First-principles data

| compound | symmetry | case | theory | remark | result |
|---|---|---|---|---|---|
| rocksalt lead selenide | Fm-3m | W at an interstitial site | HSE | a lower state may be missing; this method missed its lab check on levels | zero-phonon line (ZPL) for hole capture at q = +3 0.55 eV; structural relaxation energy after a defect of charge +3 captures a hole 0.22 eV; average phonon energy ⟨ħω⟩ for hole trapping at a defect of charge +3 15 meV; lower bound to the Huang-Rhys S factor for hole capture at a centre in charge state +3 14.9; classical energy barrier for hole capture by multiphonon emission at charge +3 0.11 eV; luminescence peak if a centre of charge +3 captures a hole radiatively 0.32 eV |
| P42/nmc tetragonal Hf0.5Zr0.5O2, Ga on 12.5% of cation sites, compensating O vacancies on 3.12% of O sites | - | epitaxial constraint: polar phase (001), biaxial strain +2%, orientation of lowest energy for this phase, 1 SQS, Hf14Zr14Ga4O62 | r2SCAN+rVV10 | this method missed its lab check; the polar phase is strongly distorted; the tetragonal cell is distorted, and is tetragonal only on average | total energy relative to the ferroelectric orthorhombic (Pca2_1) film -12.1 meV per formula unit |
| a-Ta2O5 with 4.7 OH/nm² | - | reaction O-H* + O-AlMe(OiPr)* → (O)2Al(OiPr)* + CH4 (later ligand exchange; following O-H* + AlMe2(OiPr) → O-AlMe(OiPr)* + CH4; the grafted Al is bonded to one O and one OH of the surface), 1.27 nm² surface cell | rev-vdW-DF2//r2SCAN+rVV10 | not checked against measurements; may be largely strain; one patch of a glass that a learned potential made | energy of reaction to the separated products -0.35 eV; surface reaction energy excluding product desorption -0.52 eV; desorption energy of the gaseous product 0.17 eV |
| Si-rich a-SiN:H with 13 at.% H (Si52N56H16 model) | - | reaction Si-Si + NH3 → Si-NH2 + H-Si of one molecule with one Si-Si bond, Si–Si scission at a site chosen as representative, 2.36 Å bond, target Si bound to 1 H, 2 N and 1 Si, leaving-group Si to 3 N and 1 Si at 104°, 107° and 116° to the cleaved bond | rev-vdW-DF2 on r2SCAN+rVV10 geometries | not checked against measurements; the glass is a bond-switching model | initial-state energy (molecule next to the bond) referenced to the free gas and the bare glass 0.97 eV |